First-principles data

At the rVV10 level, Zr3TiS8 in R-3m (at 4 GPa) shows a lowest optical phonon at the zone centre (negative if imaginary) of 43.53 cm⁻¹.
At the CHGNet 0.3.0 (machine-learned potential) level, Ti5Ru in Cmmm ([100] axis strained uniaxially by +3%) (remark: without LO-TO splitting) shows a highest zone-center phonon frequency of 191 cm-1.
According to GGA-PBEsol, Ag6Au2Te3Se in R3 has a bulk modulus of 61 GPa.
According to GGA-PBEsol, CsYSe2 in R-3m has a formation energy of -1.8 eV/atom.
At the r2SCAN+rVV10 level, NaSnAs in P6_3mc shows a mean electron effective mass of 0.26 m_e.
According to GGA-PBEsol, GeSi7 in R3 (remark: without LO-TO splitting) has a highest zone-center phonon frequency of 450 cm-1.
At the MACE-MPA-0 (machine-learned potential) level, Ca2CuO4 in I4/mmm (constrained to the Sr2CuO4 lattice) (remark: without LO-TO splitting) shows a highest zone-center phonon frequency of 462 cm-1.
According to HSE, Al3PSb2 in I-4m2 (biaxially strained by +1% in the (110) plane) has a calculated smallest direct gap of 1.415 eV.